When ordered Cs2Rb0.5K0.5Bi (P-6m2, hexagonal) is calculated with r2SCAN+rVV10, the energy separation between the two highest valence bands is 0.08 eV.
We ran r2SCAN+rVV10 on C6H4Cl3CsN2O3 (P21/m, monoclinic) and found that its energy separation between the two highest valence bands is 0.39 eV.
We ran r2SCAN+rVV10 on lithium barium cadmium phosphide (Li2Ba4Cd3P6) (Cmcm, orthorhombic) and found that its energy separation between the two highest valence bands is 0.00 eV.
We ran r2SCAN+rVV10 on C9H10NO9Tb (P-1) and found that its energy separation between the two highest valence bands is 0.10 eV.
We ran r²SCAN on calcium bismuth oxide (Ca4Bi6O13) (Amm2, orthorhombic) and found that its energy separation between the two highest valence bands is 0.25 eV.
We ran r2SCAN+rVV10 on C13H13NO5 (Pc, monoclinic) and found that its energy separation between the two highest valence bands is 0.00 eV.
We ran r2SCAN+rVV10 on PrPoCl (P4/nmm, tetragonal) and found that its energy separation between the two highest valence bands is 0.00 eV.
We ran r²SCAN on Y2MgSnO6 (R3) and found that its energy separation between the two highest valence bands is 0.02 eV.
We ran r²SCAN on wurtzite beryllium oxide and found that its energy separation between the two highest valence bands is 0.00 eV.
When Bi6SeO12 (R-3, rhombohedral) is calculated with r²SCAN, the energy separation between the two highest valence bands is 0.00 eV.
When Tl3In2Br5 (C2/m) is calculated with r2SCAN+rVV10, the energy separation between the two highest valence bands is 0.89 eV.
We ran r²SCAN on BaCa(CO3)2 (P321) and found that its energy separation between the two highest valence bands is 0.06 eV.
When lanthanum bismuth telluride (La3BiTe6) (Cmc21, orthorhombic) is calculated with r2SCAN+rVV10, the energy separation between the two highest valence bands is 0.20 eV.
We ran r2SCAN+rVV10 on iron zirconium chloride (FeZr6Cl14) (Cmce, orthorhombic) and found that its energy separation between the two highest valence bands is 0.00 eV.
When orthorhombic perovskite neodymium scandate is calculated with r²SCAN, the energy separation between the two highest valence bands is 0.00 eV.
When RbCuTiSeS2 (P21/m, monoclinic) is calculated with r²SCAN, the energy separation between the two highest valence bands is 0.09 eV.
We ran r²SCAN on strontium silver tin fluoride (SrAg2SnF8) (P2/m, monoclinic) and found that its energy separation between the two highest valence bands is 0.17 eV.
We ran r2SCAN+rVV10 on C12H11N3O (P21, monoclinic) and found that its energy separation between the two highest valence bands is 0.04 eV.
We ran r2SCAN+rVV10 on sodium lead gold sulfide (NaPbAuS2) (P2/c, monoclinic) and found that its energy separation between the two highest valence bands is 0.70 eV.
We ran r2SCAN+rVV10 on KSrI2Br (Cmcm, orthorhombic) and found that its energy separation between the two highest valence bands is 0.10 eV.
When MgGaAlTe2Se2 (C2, monoclinic) is calculated with r2SCAN+rVV10, the energy separation between the two highest valence bands is 0.22 eV.
We ran r²SCAN on potassium samarium fluoride (K3SmF6) (P21/c, monoclinic) and found that its energy separation between the two highest valence bands is 0.00 eV.
We ran r2SCAN+rVV10 on lead tin telluride (PbSnTe2) (R3m, rhombohedral) and found that its energy separation between the two highest valence bands is 0.90 eV.
We ran r2SCAN+rVV10 on sodium actinium bismuth sulfide (Na3Ac2BiS6) (C2/m, monoclinic) and found that its energy separation between the two highest valence bands is 0.30 eV.
We ran r2SCAN+rVV10 on CsLiSnSe2 (C2/m) and found that its energy separation between the two highest valence bands is 0.32 eV.
We ran r²SCAN on zinc molybdenum oxide (ZnMo2O7) (P21, monoclinic) and found that its energy separation between the two highest valence bands is 0.03 eV.
We ran r2SCAN+rVV10 on C6H2F4 (tetrafluorobenzene) (P21/c, monoclinic) and found that its energy separation between the two highest valence bands is 0.00 eV.
When ordered Rb0.5K1.5ZnSn (Pm, monoclinic) is calculated with r²SCAN, the energy separation between the two highest valence bands is 0.58 eV.
We ran r²SCAN on cesium cerium fluoride (CsCeF5) (Immm, orthorhombic) and found that its energy separation between the two highest valence bands is 0.09 eV.
We ran r²SCAN on CsHo(SeO4)2 (P-3, trigonal) and found that its energy separation between the two highest valence bands is 0.00 eV.
When Cs4Rb3NaBr8 (R-3m) is calculated with r2SCAN+rVV10, the energy separation between the two highest valence bands is 0.00 eV.
We ran r²SCAN on sodium lead tin fluoride (Na2PbSnF6) (R3, rhombohedral) and found that its energy separation between the two highest valence bands is 1.05 eV.